crystal	symmetry	case	functional	remark	result
wurtzite gallium nitride	-	Al–Mn defect pair (Al_Ga–Mn_Ga), charge +1, spin 3/2, about C1 symmetry, nucleus: Mn with 4 N at 1.87 to 1.93 Å, part of the defect and with the most spin	HSE06	-	Voronoi spin population of the atom 3.124 electrons; atomic s spin population ρ_s (PAW sphere) 0.022 electrons; spin-up minus spin-down p occupation in the atom's PAW sphere 0.024 electrons; atomic d spin population ρ_d (PAW sphere) 3.026 electrons
3C-silicon carbide	-	Si self-interstitial (Siᵢ), 3C polytype, charge +2, spin 1, about C3v symmetry, nucleus: C with 4 Si at 1.87 to 1.91 Å, 4.74 Å from the atom with the most spin, mean of 6 alike	r²SCAN on HSE06 geometries	the ground state is unsure; the cell is far too small for this state; in a test radical the isotropic part was over 25% off the all-electron value	carbon-13 contact hyperfine coupling 8.84 MHz; dipolar ¹³C hyperfine coupling constant T (A∥ = a_iso + 2T) 0.04 MHz
CH₂ adsorbate on Ru(0001) predosed with 1.3 dmbd per square nanometre	-	1.59 nm² cell, dmbd: 2,3-dimethylbutadiene	optB88-vdW//rev-vdW-DF2	the same calculation in rev-vdW-DF2 missed its lab check on clean surfaces; the clean surface's cell may differ in width	change in E_ads with respect to the pristine surface (positive = less strongly bound) 0.11 eV
zircon-type ZrSiO₄	-	La–La defect pair (La_Zr–La_Zr), charge -1, spin 1/2, about Cs symmetry, nucleus: Zr with 8 O at 2.08 to 2.32 Å, 4.53 Å from the atom with the most spin	PBEsol on HSE06 geometries	-	⁹¹Zr quadrupole coupling constant C_Q -22.7 MHz; Voronoi spin population of the atom -0.003 electrons
amorphous In2O3	-	O atom (bonded to 4 In; 3.56 Å from the defect) at an O vacancy (charge 0; the missing O was bonded to 4 In; nearest metals In at 2.0 Å, In at 2.2 Å, In at 2.5 Å, In at 2.5 Å and In at 3.4 Å)	HSE06 on r²SCAN geometries	such values missed their lab check; a learned potential made the glass; it may ionize in a larger cell	C_Q (e²qQ/h) of ¹⁷O -3.37 MHz
regular Sn-O bond near the interface of amorphous SiO2 on rutile SnO2(101)	-	0.8 Å into the rutile SnO2 from interface 1, total charge 0, reaction: Sn-O + H2 → Sn-H + H-O	HISS + transition-state theory with a kT/h prefactor	one path at one site in one model; the bonds that change differ from those named; not checked against measurements	log10 of the forward rate constant (s⁻¹) from the ZPE-corrected barrier at 125 °C 4.0; log10 of the forward rate constant (s⁻¹) from the ZPE-corrected barrier at 400 °C 7.8; log10(k_rev/s⁻¹) with zero-point energy correction at 125 °C -7.5; log10(k_rev/s⁻¹) with zero-point energy correction at 400 °C 1.1
aminated monoclinic HfO2(001), with 3.8 bridging NH2 and 3.8 bridging OH per nm²	-	band of the bend of OH bonded to two Hf (the highest in wavenumber of 3 such; one mode per cell) at the reacting site after the step N-H* + MoO2Cl2 → N-MoO2Cl* + HCl, 1.1 nm² cell	GGA-PBEsol	such values missed their lab check in r2SCAN+rVV10; the product may have lower forms	harmonic frequency 1257 1/cm
amorphous Ga-Zn oxide (Ga:Zn = 1:1)	-	O atom (neighbours Ga at 1.82 Å (which has 4 O), Zn at 1.89 Å (4 O), Zn at 1.96 Å (4 O)), defect-free, quenched sample 4, 1 eV broadening, energy scale calibrated to ZnO's measured peak	LAK with a full core hole on r²SCAN geometries	not checked against measurements; a learned potential made the glass	oxygen K-edge photoabsorption cross section at peak 1 of 4 0.98 Mb; O K-edge XANES peak height (absolute cross section, 2nd of 4 peaks) 0.95 Mb; O K-edge XAS peak height (absolute cross section, 3rd of 4 peaks) 0.39 Mb; O K-edge absorption cross section at the 4th of 4 peaks 0.45 Mb
non-crystalline Ga-Zn oxide of metal composition Ga:Zn = 5:1	-	Ga atom (bonded to 5 O; 2.39 Å from the defect) at interstitial H (charge +1; as a hydroxyl; nearest metals Ga at 2.3 Å, Ga at 2.4 Å, Ga at 2.6 Å, Zn at 2.6 Å and Ga at 3.1 Å)	HSE06 on r²SCAN geometries	such values missed their lab check; a learned potential made the glass	⁷¹Ga C_Q 7.6 MHz
non-crystalline Ga-Zn oxide of metal composition Ga:Zn = 1:5	-	Zn atom (bonded to 4 O at 1.94 to 2.01 Å) (the higher in coupling of 2 such), defect-free, melt-quenched sample 5	LAK on r²SCAN geometries	such values missed their lab check; a learned potential made the glass	⁶⁷Zn quadrupole coupling C_Q (eQV_zz/h) 16.7 MHz
amorphous Hf2Si2O5N2	-	reaction Si-O + H2 → Si-H + H-O of one molecule with one Si-O bond, at one 1.66 Å bond picked as typical, with the attacked Si bonded to 2 O and 2 N, and the leaving O to 1 Si and 2 Hf at angles of 92° and 97° to the bond	r²SCAN+rVV10	not checked against measurements; a learned potential made the glass; the search is unsure in glasses with a metal	pre-reaction complex (PRC) formation energy from the free gas molecule and the empty glass host 0.90 eV
adsorbate-free β-Ga₂O₃(010)	-	reaction GaCl3(PEt3)2* + 3 H* (on O) → Ga vacancy holding 3 H + GaCl3(PEt3)2(g) at a top Ga atom (originally bonded to 3 O), cell area 1.37 nm²	r²SCAN+rVV10	not checked against measurements; a state may be metastable; crowded by its periodic images; the surface is metastable, as it has a lower form	desorption energy of the etching product 3.07 eV
diamond-cubic Ge	Fd-3m	N on Ge's site next to a vacancy of Ge, at the measured lattice, charge -2, spin 1/2, about Cs symmetry, nucleus: Ge with 3 Ge at 2.48 to 2.53 Å, with the most spin, mean of 2 alike	DD-PBE0 on HSE06 geometries	probably depends on the cell's size; sensitive to the k-mesh; the isotropic part lacks core polarization	isotropic ⁷³Ge hyperfine constant -152 MHz; anisotropic ⁷³Ge hyperfine coupling constant b (A∥ = a + 2b) -5.29 MHz
Al(CH₃)₂–H bond-breaking step AlH(CH₃)₂* → Al(CH₃)₂* + H* on Al-terminated Al₃Ti(110) with 3.6 N(CH₃)₂ nm⁻² preadsorbed	-	A = 1.4 nm²	harmonic transition-state theory on rev-vdW-DF2	this method missed its lab check on clean surfaces' barriers; the layer rearranges into a higher form than its reference, and a lower one may exist; an adsorbed state may be short-lived; only an estimate, as no saddle converged	log10 of the reverse reaction rate per site in s⁻¹ at unit coverages and 300 °C 11.6
gas-phase reaction Hf(CH3O)(MeCp)2(CH3) + cyclo[NHSiH2NHSiH2] → Hf(NHSiH2NHSiH2(cyclo[C(CH3)CHCHCHCH]))(CH3O)(MeCp)(CH3)	-	second reactant: a molecular model of a silazane ring of two Si; surface modeled: silicon nitride	r²SCAN-D4//ωB97X-D3(BJ)	not checked against measurements; another of the model's groups binds in the highest saddle, which may lie too low; a structure keeps a stray imaginary mode; part of the path wasn't followed, so the barrier may be higher	enthalpy of the singlet transition state relative to the separated reactants at 298 K 75.3 kJ mol⁻¹
barium titanate	No. 99	(001)-oriented surface, tetragonal perovskite structure, 16.5 Å slab, with a stepped cut in a cell of 7.94 × 7.94 Å, on one of the slab's two faces, for the O atom 1.76 Å below the outermost atom	r²SCAN	in r2SCAN the structure is unstable, or nearly so, even before it's strained; may depend on the slab's thickness	QTAIM atomic charge -1.23 e; closest O-Ti contact 1.859 Å